Task: estimate the HSE06 on r2SCAN geometries result for a Zn atom (bonded to 5 O at 1.95 to 2.16 Å) in amorphous In-Zn-O with In:Zn = 1:1 (quenched sample no. 3, free of defects) (remark: such values missed their lab check; a learned potential made the glass).
Answer: electric quadrupole interaction constant C_Q(⁶⁷Zn) 12.6 MHz

Q: What does HSE06 on r2SCAN geometries give for an O vacancy (charge +1; the missing O was bonded to 1 Ga and 2 Zn; nearest metals Ga at 1.7 Å, Zn at 1.9 Å, Zn at 2.0 Å, Ga at 3.1 Å and Zn at 3.2 Å) in amorphous Ga-Zn oxide (Ga:Zn = 1:5) (remark: not checked against measurements; a learned potential made the glass; this form is never the stable one in HSE06)?
A: The RMS field spread σB of the whole In, Ga and H EPR hyperfine pattern about its center of gravity is 56.8 mT, the square root of the second central moment of the full EPR spectrum due to In, Ga and H hyperfine interactions without the nucleus contributing most is 0.3 mT and the effective fraction of the ~150-atom cell over which the spin is delocalised (participation ratio) is 0.051.

Q: What does harmonic transition-state theory on rev-vdW-DF2 give for cleavage of chlorine from surface-bound AlBrCl, with AlBr and Cl both staying adsorbed, on Al3Ta(110) terminated by aluminum (remark: this method missed its lab check on barriers; the surface itself rearranges)?
A: The common logarithm of the rate constant of the back reaction in s⁻¹ per site, at 300 °C and unit coverages is 12.5.

Task: estimate the r²SCAN result for wurtzite AlN with B on 25% of the cation sites, with the dopants filling adjacent basal planes in turn (stress-free, Al36B12N48 cell).
Answer: √(C33^D/ρ) 11.84 km s⁻¹

Task: estimate the harmonic transition-state theory on optB88-vdW//rev-vdW-DF2 result for the reaction TiCl* + H* → Ti* + HCl* on Al-terminated Al3Ti(110) (remark: the same calculation in rev-vdW-DF2 missed its lab check on barriers; a lower minimum lies just before the saddle).
Answer: log10(kf/s⁻¹) at 200 °C, per site at unit coverages -11.0, log10(kf/s⁻¹) at 300 °C, per site at unit coverages -6.7 and log10(kf/s⁻¹) at 400 °C, per site at unit coverages -3.7

Task: estimate the r2SCAN+rVV10 result for CH4 adsorbed on 4H-SiC(0001) with monolayer OH termination of the top Si atoms (non-dissociative adsorption, θ = 1.02 nm⁻²) (remark: an idealized termination).
Answer: minimum non-bonding separation of adsorbate C from surface H 2.62 Å and largest change in d(C–H) from the free to the adsorbed molecule 0.002 Å

Q: What does r2SCAN+rVV10 give for layered hexagonal (held flat) AlN (clamped to the wurtzite phase's (0001) plane at +1% biaxial strain)?
A: The average Bader charge of Al is 2.53 e and the average Bader charge of N is -2.53 e.

Task: estimate the GGA-PBEsol result for a Ti cluster with 2 atoms on θ-TaN(0001), the next N sites being fully occupied by NH (putative ground state, reactive adsorption included) (remark: the same calculation in r2SCAN+rVV10 missed its lab check; it reacts with the surface, and a lower structure may well be missing; an idealized termination).
Answer: Eb/n relative to isolated adatoms (positive = attractive) -0.13 eV, formation energy per atom with respect to bulk metal -1.20 eV and Eb/n relative to isolated gas-phase atoms (positive = bound) 7.02 eV

Task: estimate the PBE0-D3(BJ) result for the gas-phase reaction CH3NHCH2CH2N(CH3)CH3 → CH3N(CH3)CH2CH2NCH2 + H2 (remark: the same calculation in ωB97M-V missed its lab check on main-group barriers).
Answer: ΔH‡(298 K), single step 275.4 kJ mol⁻¹ and transition-state entropy relative to reactants at 298 K and 1 bar, one step -22 J/(mol K)

Task: estimate the a mean-field microkinetic model on rev-vdW-DF2 (worse than guessing on published processes) result for an AB-type thermal ALD cycle for Ru on Ru(0001) (A = Ru(cod)(CO)3, B = CH3OH) (doses: 10 Pa for 2 s then 100 Pa for 10 s, with 5 s purges, cod: 1,5-cyclooctadiene) (remark: this model missed its lab check; the model has no sink for the precursor's carbon, so any that stays limits growth; no growth of Ru, with solid C favoured; that may be false, as this functional puts deposition too far uphill).
Answer: net Ru deposition per ALD cycle at 100 °C 0.00 atoms/nm², net Ru deposition per ALD cycle at 200 °C 0.00 atoms/nm², net Ru deposition per ALD cycle at 300 °C 0.00 atoms/nm² and net Ru deposition per ALD cycle at 400 °C 0.00 atoms/nm²

Q: What does ωB97X-D3(BJ) give for the transition state of the gas-phase protolysis WH2Cp2 + N2H4 → WH(NH2NH)Cp2 + H2 (singlet path)?
A: The forming-bond distance r(H–H) is 1.44 Å and the Mayer bond order of the forming H-H bond is 0.32.

Q: What does r2SCAN+rVV10 give for a free-standing (001) slab of polar orthorhombic (Pca21) HfO2 with 6 cation layers (polar axis c, 1×2 cell, with 2 × (OH⁻ added on the positive face and H⁺ added on the negative face), doped with 1 Zr for Hf per 52 Å² cell, dopants in the middle layers) (remark: not checked against measurements; sensitive to the arrangement of H; its sign can depend on which middle layer the dopants took)?
A: The change in vacuum-level offset upon doping (positive-polarization face minus negative-polarization face) is 0.01 eV.